Computed values

amorphous InGaZnO4 with a low mass density of 5.53 g cm⁻³, O atom (neighbours Ga at 1.88 Å (which has 4 O), In at 2.01 Å (4 O), Zn at 2.05 Å (4 O)), pristine, quenched model 7, 1 eV broadening, energies calibrated against the measured ZnO peak | r2SCAN with a full core hole (remark: such values missed their lab check; a learned potential made the glass) | peak energy of the O K-edge absorption (5th of 5 peaks): 544.6 eV
a-InGaZnO (In:Ga:Zn = 5:1:6), O atom (neighbours Zn at 1.96 Å (which has 5 O), In at 2.09 Å (5 O), In at 2.14 Å (5 O), In at 2.40 Å (6 O)), no defects, quench no. 7, restructured to lower energy, spectral broadening 1 eV, energy calibration based on the experimental peak position of ZnO | LAK with a full core hole on r2SCAN geometries (remark: such values missed their lab check; a learned potential made the glass) | peak energy of the O K-edge absorption (5th of 5 peaks): 546.9 eV
amorphous In-Ga-O with In:Ga = 2:1, O atom (neighbours Ga at 1.88 Å (which has 4 O), In at 2.09 Å (5 O), In at 2.13 Å (5 O); 2.59 Å from the defect) at an O vacancy (charge +2; the missing O was bonded to 4 In; nearest metals In at 2.1 Å, In at 2.2 Å, In at 2.4 Å, In at 2.7 Å and In at 3.2 Å), smeared by 1 eV, energy axis anchored to the peak position measured for ZnO | r2SCAN with a full core hole (remark: such values missed their lab check; a learned potential made the glass) | peak energy of the O K-edge absorption (5th of 5 peaks): 545.0 eV
amorphous Ga-Zn oxide (Ga:Zn = 5:1), O atom (neighbours Ga at 1.77 Å (which has 4 O), Ga at 1.78 Å (4 O); 2.84 Å from the defect) at an O vacancy (charge +2; the missing O was bonded to 3 Ga; nearest metals Ga at 2.2 Å, Ga at 2.4 Å, Ga at 2.5 Å, Ga at 2.5 Å and Ga at 2.8 Å), 1 eV broadening, energy scale calibrated to ZnO's measured peak | LAK with a full core hole on r2SCAN geometries (remark: such values missed their lab check; a learned potential made the glass; includes a lasting rearrangement of the glass) | peak energy of the O K-edge absorption (5th of 5 peaks): 545.5 eV